Computed values

Within r2SCAN, tetragonal ScTiNi2 (P4/mmm, no. 123) is found to have a ΔH_f of -0.4 eV atom⁻¹. Within r2SCAN+rVV10, hexagonal SrBeSi (P63/mmc, no. 194) is found to have a magnetic moment of 0.0 μ_B/atom. Within r2SCAN's bands fitted to HSE06's (with spin-orbit coupling), CuInSiTe4 (I-4) (temperature: 900, bands: hse06, carriers: electrons, doping: 19) is found to have an input bandgap (HSE06+SOC) of 1.37 eV. The (10-12) surface of hexagonal Li2Hg (P6222, no. 180) was studied in r2SCAN, where its vacuum work function equals 2.9 eV. Within r2SCAN, Sc3B4S (P-6m2) is found to have a bulk modulus of 167 GPa. tetragonal Zr2TiIr3BiSb2 (I-4m2, no. 119) was studied in r2SCAN, where its volume per atom equals 21 Å³/atom. Within r2SCAN+rVV10, the (331) surface of cubic Ba2HgTaO6 (Fm-3m, no. 225) is found to have a surface formation energy of 1.0 J m-2. The (10-1) surface of monoclinic MnAl6C5 (P2/c, no. 13) was studied in r2SCAN, where its surface formation energy equals 1.8 J m-2. Within HSEsol, trigonal K3V4O10(BO3) (P3, no. 143) is found to have a calculated band gap E_g of 3.6 eV. TlLuO2 (R-3m) was studied in a search for other structures (r2SCAN, from learned potentials' guesses), where its relative energy of the lowest competing CSP structure (this crystal = 0) equals -55 meV atom⁻¹. alpha-tungsten was studied in r2SCAN, from the optical spectrum, where its intraband plasma frequency equals 7.52 eV. Experiment gives it a plasma energy of 6.4 eV. Within r2SCAN, Mg2MnAu3Sb3 (I-4m2) is found to have a ΔH_f of -0.4 eV atom⁻¹. Within r2SCAN, BaZnSi5 (Pnma) is found to have a magnetic moment of 0.0 μ_B/atom. Within r2SCAN+rVV10, monoclinic Bi2GaO5 (C2/c, no. 15) is found to have a ΔH_f of -1.4 eV atom⁻¹. rhombohedral Li2CaSn2Te4 (R3m, no. 160) was studied in r2SCANh, of the electrons alone, at long wavelengths, where its double refraction equals 0.694 and its RI equals 3.396. rhombohedral SrCaO2 (R-3m, no. 166) (temperature: 600, bands: hse06, doping: 21) was studied in r2SCAN's bands fitted to HSE06's (with spin-orbit coupling), where its bandgap of the input band structure (HSE06 with spin-orbit coupling, negative if the bands overlap) equals 4.92 eV.